Computed values

When a pair made of Mn incorporated on the Ga sublattice and a vacant N site in hexagonal gallium mononitride (charge +1, spin 2, about Cs symmetry, nucleus: N with 1 Mn at 1.93 Å and 3 Ga at 1.98 Å, 1.93 Å from the atom with the most spin) is calculated with r²SCAN on HSE06 geometries, the quadrupole coupling eQVzz/h of ¹⁴N is 1.02 MHz and the net spin on the atom (in its Voronoi cell) is -0.049 electrons.
When Co incorporated on the B sublattice in c-boron nitride (charge 0, spin 1, about Cs symmetry, nucleus: N with 3 B at 1.51 to 1.53 Å and 1 Co at 1.79 Å, 1.79 Å from the atom with the most spin) is calculated with r²SCAN on HSE06 geometries, the quadrupole coupling eQVzz/h of ¹⁴N is -1.15 MHz and the net spin on the atom (in its Voronoi cell) is 0.110 electrons.
When a pair made of Ca incorporated on the Al sublattice and interstitial H in wurtzite aluminium nitride (charge -1, spin 1/2, about Cs symmetry, nucleus: N with 4 Al at 1.90 to 1.94 Å, 2.29 Å from the atom with the most spin) is calculated with r²SCAN on HSE06 geometries (remark: this charge is never the stable one), the quadrupole coupling eQVzz/h of ¹⁴N is 0.15 MHz and the net spin on the atom (in its Voronoi cell) is 0.061 electrons.